| Crystal | System | Method | Remark | E_b/n relative to isolated adatoms (positive = attractive) [eV] | Adatom detachment energy (one atom, final state an isolated adatom) [eV] | Excess energy per atom relative to the bulk metal [eV] | Mean adsorption energy per atom relative to free atoms (positive = exothermic) [eV] | ΔE of fission into supported clusters of size 3 and 2 [eV] |
|---|---|---|---|---|---|---|---|---|
| Au_5 on NH-terminated TiN(111), NH filling every site of the next N layer | most favorable adsorption geometry found, cluster unreacted with the surface | r2SCAN+rVV10 | this method missed its lab check; a larger cell may hold a lower, longer shape; an idealized termination | 0.71 | 1.20 | 1.39 | 2.43 | 1.16 |